KIn(TeO3)2 [Pnma] by r2SCAN shifted to the HSE06 gap → threshold energy for direct absorption of 1 per micrometer 4.38 eV, calculated excess of the optical onset over the energy gap 0.28 eV, threshold energy for direct absorption of 10 per micrometer 4.68 eV, direct-transition absorption coefficient α(589 nm) 0.00 per μm, ideal solar cell efficiency for a 0.5 μm thick absorber with direct absorption only 0.0 %
K$_{3}$Ba$_{2}$OsO$_{6}$ [#12] by r2SCAN shifted to the HSE06 gap → threshold energy for direct absorption of 1 per micrometer 2.91 eV, calculated excess of the optical onset over the energy gap 0.16 eV, threshold energy for direct absorption of 10 per micrometer 2.98 eV, direct-transition absorption coefficient α(589 nm) 0.00 per μm, ideal solar cell efficiency for a 0.5 μm thick absorber with direct absorption only 3.4 %
chalcopyrite AgAlS2 [I-42d] by r2SCAN shifted to the HSE06 gap → threshold energy for direct absorption of 1 per micrometer 3.35 eV, calculated excess of the optical onset over the energy gap 0.19 eV, threshold energy for direct absorption of 10 per micrometer 4.55 eV, direct-transition absorption coefficient α(589 nm) 0.00 per μm, ideal solar cell efficiency for a 0.5 μm thick absorber with direct absorption only 2.2 %
layered alpha-lithium metaaluminate by r2SCAN shifted to the HSE06 gap → threshold energy for direct absorption of 1 per micrometer 8.54 eV, calculated excess of the optical onset over the energy gap 0.11 eV, threshold energy for direct absorption of 10 per micrometer 8.80 eV, direct-transition absorption coefficient α(589 nm) 0.00 per μm, ideal solar cell efficiency for a 0.5 μm thick absorber with direct absorption only 0.0 %
NaAlNb(PO$_{4}$)$_{3}$ [#161] by r2SCAN shifted to the HSE06 gap → threshold energy for direct absorption of 1 per micrometer 4.54 eV, calculated excess of the optical onset over the energy gap 0.22 eV, threshold energy for direct absorption of 10 per micrometer 4.87 eV, direct-transition absorption coefficient α(589 nm) 0.00 per μm, ideal solar cell efficiency for a 0.5 μm thick absorber with direct absorption only 0.0 %
Na$_{2}$VF$_{5}$ [#15] by r2SCAN+U shifted to the HSE06 gap → threshold energy for direct absorption of 1 per micrometer 6.30 eV, calculated excess of the optical onset over the energy gap 2.52 eV, threshold energy for direct absorption of 10 per micrometer 7.51 eV, direct-transition absorption coefficient α(589 nm) 0.00 per μm, ideal solar cell efficiency for a 0.5 μm thick absorber with direct absorption only 0.1 %
CrIrCl$_{6}$ [#5] by r2SCAN+U+rVV10 shifted to the HSE06 gap → threshold energy for direct absorption of 1 per micrometer 2.95 eV, calculated excess of the optical onset over the energy gap 0.09 eV, threshold energy for direct absorption of 10 per micrometer 3.13 eV, direct-transition absorption coefficient α(589 nm) 0.00 per μm, ideal solar cell efficiency for a 0.5 μm thick absorber with direct absorption only 4.9 %
C$_{8}$H$_{12}$Cl$_{2}$CuN$_{6}$ [#14] by r2SCAN+rVV10 shifted to the HSE06 gap → threshold energy for direct absorption of 1 per micrometer 4.08 eV, calculated excess of the optical onset over the energy gap 0.50 eV, threshold energy for direct absorption of 10 per micrometer 5.32 eV, direct-transition absorption coefficient α(589 nm) 0.00 per μm, ideal solar cell efficiency for a 0.5 μm thick absorber with direct absorption only 0.0 %
Sr$_{2}$MnGe$_{2}$O$_{7}$ melilite by r2SCAN+U shifted to the HSE06 gap → threshold energy for direct absorption of 1 per micrometer 3.75 eV, calculated excess of the optical onset over the energy gap 0.30 eV, threshold energy for direct absorption of 10 per micrometer 6.08 eV, direct-transition absorption coefficient α(589 nm) 0.00 per μm, ideal solar cell efficiency for a 0.5 μm thick absorber with direct absorption only 0.6 %
C$_{11}$H$_{7}$ClO$_{3}$ [#2] by r2SCAN+rVV10 shifted to the HSE06 gap → threshold energy for direct absorption of 1 per micrometer 3.14 eV, calculated excess of the optical onset over the energy gap 0.01 eV, threshold energy for direct absorption of 10 per micrometer 3.17 eV, direct-transition absorption coefficient α(589 nm) 0.00 per μm, ideal solar cell efficiency for a 0.5 μm thick absorber with direct absorption only 3.2 %
Cs$_{3}$CoI$_{5}$ [#62] by r2SCAN+U+rVV10 shifted to the HSE06 gap → threshold energy for direct absorption of 1 per micrometer 3.41 eV, calculated excess of the optical onset over the energy gap 0.13 eV, threshold energy for direct absorption of 10 per micrometer 3.79 eV, direct-transition absorption coefficient α(589 nm) 0.00 per μm, ideal solar cell efficiency for a 0.5 μm thick absorber with direct absorption only 1.6 %
KGa(PO$_{4}$)F [#33] by r2SCAN shifted to the HSE06 gap → threshold energy for direct absorption of 1 per micrometer 7.51 eV, calculated excess of the optical onset over the energy gap 1.05 eV, threshold energy for direct absorption of 10 per micrometer 8.15 eV, direct-transition absorption coefficient α(589 nm) 0.00 per μm, ideal solar cell efficiency for a 0.5 μm thick absorber with direct absorption only 0.0 %